Computed values

film of anti-ThCr2Si2-type Gd₂BiO₂ (001) on tetragonal Sr₂TiO₄ (001) by r2SCAN+rVV10 (remark: this method failed a lab check: work of separation) -> work of separation W_sep 1.38 J/m2
TaB/β-Ga₂O₃ (100) metal-semiconductor junction by r2SCAN -> γ_int 1.23 J/m2
MoSi₂/AlGaN₂ (0001̄) metal-semiconductor junction by r2SCAN -> γ_int 2.25 J/m2
tetragonal Ba₄Sb₂O (001)/rhombohedral KErS₂ (101̄4) interface by r2SCAN+rVV10 with HSE06 band edges (remark: 4f levels left out) -> band offset VBM(Ba₄Sb₂O) − VBM(KErS₂) 1.71 eV, band offset CBM(Ba₄Sb₂O) − CBM(KErS₂) -0.53 eV
film of cubic ZnTe (110) on tetragonal AlInAs₂ (112) [zincblende (110)], fit 2 by r2SCAN+rVV10 -> ideal work of separation 1.23 J/m2, minimum atom–atom separation across the interface 2.40 Å, interfacial dipole step Δ_dip -0.01 eV
film of hexagonal MoP (101̄0) on rhombohedral Bi (0001) by r2SCAN+rVV10 -> work of separation W_sep 0.68 J/m2, closest atomic contact across the interface 2.83 Å, CPD 1.31 eV
cubic GaAs (110)/cubic Si (110) interface by r2SCAN+rVV10 with HSE06 band edges -> band offset VBM(GaAs) − VBM(Si) 0.17 eV [expt.: the interface of Si with GaAs: valence band offset 0.05 eV (Si's edge is the higher, Si overlayer on f substrate, photoemission)]
P42/mnm MoO2(101) on P63/mmc Nb2AlC(0001) by r2SCAN+rVV10 -> work of separation W_sep 4.14 J/m2, closest atomic contact across the interface 2.01 Å
TaSn2 on GaN(000-1) by r2SCAN -> γ_int 0.56 J/m2
interface of Ge with In₀.₃₇₅Ga₀.₆₂₅P, pseudomorphic on Ge(110) by HSE06 + SOC -> band offset VBM(Ge) − VBM(In₀.₃₇₅Ga₀.₆₂₅P) 0.973 eV, theoretical energy gap of Ge 0.716 eV, theoretical energy gap of In₀.₃₇₅Ga₀.₆₂₅P 1.941 eV
film of face-centered cubic Au (100) on tetragonal Ba₃In₂O₆ (001) by r2SCAN+rVV10 (remark: this method failed a lab check: work of separation) -> work of separation W_sep 0.86 J/m2
PdCu₃/AlN (0001̄) metal-semiconductor junction by r2SCAN -> γ_int 1.89 J/m2
ErGa₂/3C-SiC (110) metal-semiconductor junction by r2SCAN with HSE06 band edges (remark: this method failed its lab check; 4f levels left out) -> electron Schottky barrier 0.74 eV, hole Schottky barrier 1.48 eV
film of monoclinic HfO₂ (111̄) on tetragonal WSi₂ (001) by r2SCAN+rVV10 (remark: this method missed its lab check) -> bulk-crystal DC dielectric constant of the film material in the thickness direction 16.7, bulk high-frequency dielectric constant of the film material along the film normal 4.52
MoSi₂/Si (110) metal-semiconductor junction, with Te segregated at the interface by r2SCAN with HSE06 band edges (remark: this method failed its lab check) -> electron Schottky barrier 0.27 eV, hole Schottky barrier 0.85 eV
rhombohedral CaSnF₆ (011̄2)/orthorhombic LiC (112) interface by r2SCAN+rVV10 with HSE06 band edges -> band offset VBM(CaSnF₆) − VBM(LiC) -4.17 eV, band offset CBM(CaSnF₆) − CBM(LiC) -0.84 eV